a mean-field microkinetic model on optB88-vdW//rev-vdW-DF2 (worse than guessing on published processes) predicts that three-step thermal ALD of RuAl with Ru(CO)₅, Al(CH₃)₂Cl and H₂ pulses, in that order, on Al-terminated RuAl(100) (doses: 10 Pa for 2 s then 100 Pa for 10 s then 100 Pa for 10 s, with 5 s purges) (remark: this model missed its lab check; growth from the precursor alone may be false; the model has no sink for the precursor's carbon, so any that stays limits growth; no growth of RuAl, with solid Al2O3 favoured; that may be false, as this functional puts deposition too far uphill; not yet steady) has a net growth per cycle of aluminum at a deposition temperature of 300 °C of 0.00 atoms/nm² and a net growth per cycle of ruthenium at a deposition temperature of 300 °C of 0.00 atoms/nm². a mean-field microkinetic model on rev-vdW-DF2 (worse than guessing on published processes) gives thermal ALD of Al3Sc on Al/Sc-terminated Al3Sc(111) from Sc(Me-amd)Cp2, then Al(N(CH3)2)3, then H2 (doses: 10 Pa for 2 s then 100 Pa for 10 s then 100 Pa for 10 s, with 5 s purges, Me-amd: N,N'-dimethylacetamidinate) (remark: this model missed its lab check; the model has no sink for the precursor's carbon, so any that stays limits growth; saturation is unsure, as dense layers rebuild the surface; no growth of Al3Sc, with solid ScN favoured; that may be false, as this functional puts deposition too far uphill; not yet steady) a net growth per cycle of aluminum at a deposition temperature of 300 °C of 0.00 atoms/nm², a net growth per cycle of scandium at a deposition temperature of 300 °C of 0.028 atoms/nm², a net growth per cycle of aluminum at a deposition temperature of 400 °C of 0.00 atoms/nm² and a net growth per cycle of scandium at a deposition temperature of 400 °C of 0.038 atoms/nm². a mean-field microkinetic model on RPBE//rev-vdW-DF2 (worse than guessing on published processes) predicts that thermal ALD of CoAl on Al/Co-terminated CoAl(110) from Co(iPr-amd)2, then AlI3, then H2 (doses: 10 Pa for 2 s then 100 Pa for 10 s then 100 Pa for 10 s, with 5 s purges, iPr-amd: N,N'-diisopropylacetamidinate) (remark: this model missed its lab check; the precursor already loosens a ligand as it lands; the model has no sink for the precursor's carbon, so any that stays limits growth; the precursor may be bound too weakly, as this method favours another spin; no growth of CoAl; that may be false, as this functional puts deposition too far uphill) has a net growth per cycle of aluminum at a deposition temperature of 100 °C of 0.00 atoms/nm², a net growth per cycle of cobalt at a deposition temperature of 100 °C of 0.00 atoms/nm², a net growth per cycle of aluminum at a deposition temperature of 200 °C of 0.00 atoms/nm², a net growth per cycle of cobalt at a deposition temperature of 200 °C of 0.00 atoms/nm², a net growth per cycle of aluminum at a deposition temperature of 300 °C of 0.00 atoms/nm² and a net growth per cycle of cobalt at a deposition temperature of 300 °C of 0.00 atoms/nm². a mean-field microkinetic model on rev-vdW-DF2 (worse than guessing on published processes) predicts that thermal ALD of RhAl on Al/Rh-terminated RhAl(110) from Rh(C2H4)2Cp, then AlH3(N(CH3)3) (doses: 10 Pa for 2 s then 100 Pa for 10 s, with 5 s purges) (remark: this model missed its lab check; the model has no sink for the precursor's carbon, so any that stays limits growth; the cycles deposit an excess of the co-reactant's metal, off the film's composition, with solid C favoured; the co-reactant alone keeps depositing its own metal) has a net growth per cycle of aluminum at a deposition temperature of 400 °C of 1.1e+07 atoms/nm² and a net growth per cycle of rhodium at a deposition temperature of 400 °C of 0.94 atoms/nm². a mean-field microkinetic model on optB88-vdW//rev-vdW-DF2 (worse than guessing on published processes) gives thermal ALD of TiAl on Al-terminated γ-TiAl(110) from TiCpCl3, then Al(CH3)3, then H2 (doses: 10 Pa for 2 s then 100 Pa for 10 s then 100 Pa for 10 s, with 5 s purges) (remark: this model missed its lab check; the model has no sink for the precursor's carbon, so any that stays limits growth; saturation is unsure, as dense layers rebuild the surface; no growth of TiAl, with solid TiC favoured; that may be false, as this functional puts deposition too far uphill) a net growth per cycle of aluminum at a deposition temperature of 100 °C of 0.00 atoms/nm² and a net growth per cycle of titanium at a deposition temperature of 100 °C of 0.00 atoms/nm². a mean-field microkinetic model on rev-vdW-DF2 (worse than guessing on published processes) predicts that thermal ALD of IrAl on Al/Ir-terminated IrAl(110) from Ir(C2H4)2Cp, then Al(CH3CH(CH2)CH3)3 (doses: 10 Pa for 2 s then 100 Pa for 10 s, with 5 s purges) (remark: this model missed its lab check; the model has no sink for the precursor's carbon, so any that stays limits growth; no growth of IrAl, with solid C favoured; that may be false, as this functional puts deposition too far uphill; not yet steady) has a net growth per cycle of aluminum at a deposition temperature of 100 °C of 0.00 atoms/nm², a net growth per cycle of iridium at a deposition temperature of 100 °C of 0.00 atoms/nm², a net growth per cycle of aluminum at a deposition temperature of 200 °C of 0.00 atoms/nm², a net growth per cycle of iridium at a deposition temperature of 200 °C of 0.00 atoms/nm², a net growth per cycle of aluminum at a deposition temperature of 300 °C of 0.00 atoms/nm² and a net growth per cycle of iridium at a deposition temperature of 300 °C of 0.00 atoms/nm². a mean-field microkinetic model on rev-vdW-DF2 (worse than guessing on published processes) gives Al₃Ti-on-Al₃Ti(110) thermal ALD (Al-terminated starting surface, Ti(C₆H₆)₂ pulse then Al(C₂H₅)₃ pulse) (doses: 10 Pa for 2 s then 100 Pa for 10 s, with 5 s purges) (remark: this model missed its lab check; the model has no sink for the precursor's carbon, so any that stays limits growth; saturation is unsure, as dense layers rebuild the surface; no growth of Al3Ti, with solid TiC favoured; that may be false, as this functional puts deposition too far uphill; the lack of growth may be false, as a ligand can't leave in the model) a net growth per cycle of aluminum at a deposition temperature of 100 °C of 0.00 atoms/nm² and a net growth per cycle of titanium at a deposition temperature of 100 °C of 0.00 atoms/nm². a mean-field microkinetic model on r2SCAN+rVV10//rev-vdW-DF2 (worse than guessing on published processes) gives thermal ALD of Al3Ta on Al-terminated Al3Ta(110) from TaF5, then AlH(CH3)2 (doses: 10 Pa for 2 s then 100 Pa for 10 s, with 5 s purges) (remark: this model missed its lab check; no growth of Al3Ta, with solid TaC favoured; that may be false, as this functional puts deposition too far uphill; not yet steady) a net growth per cycle of aluminum at a deposition temperature of 100 °C of 0.00 atoms/nm² and a net growth per cycle of tantalum at a deposition temperature of 100 °C of 0.019 atoms/nm². a mean-field microkinetic model on rev-vdW-DF2 (worse than guessing on published processes) gives thermal ALD of NiAl on Al/Ni-terminated NiAl(110) from Ni(tmeda)Cl2, then Al(CH3)2Cl, then H2 (doses: 10 Pa for 2 s then 100 Pa for 10 s then 100 Pa for 10 s, with 5 s purges, tmeda: tetramethylethylenediamine) (remark: this model missed its lab check; the model has no sink for the precursor's carbon, so any that stays limits growth; no growth of NiAl, with solid AlN favoured; that may be false, as this functional puts deposition too far uphill) a net growth per cycle of aluminum at a deposition temperature of 300 °C of 0.036 atoms/nm² and a net growth per cycle of nickel at a deposition temperature of 300 °C of 0.022 atoms/nm². a mean-field microkinetic model on rev-vdW-DF2 (worse than guessing on published processes) gives thermal ALD of CuAl2 on Al-terminated θ-CuAl2(001) from Cu(P(CH3)3)Cp, then AlI3, then H2 (doses: 10 Pa for 2 s then 100 Pa for 10 s then 100 Pa for 10 s, with 5 s purges) (remark: this model missed its lab check; the precursor already loosens a ligand as it lands; the model has no sink for the precursor's carbon, so any that stays limits growth; saturation is unsure, as dense layers rebuild the surface; by-products leave only because the model's crowding weakens their binding; self-limited growth, off the film's composition, with solid C favoured; not yet steady; may be a numerical spike) a net growth per cycle of aluminum at a deposition temperature of 100 °C of 0.00 atoms/nm² and a net growth per cycle of copper at a deposition temperature of 100 °C of 0.24 atoms/nm².